According to optB86b-vdW, TaNb$_{4}$P$_{5}$ (space group C2/m, monoclinic) has a density of states within about 0.2 eV of the Fermi level of 0.616 states/eV per atom.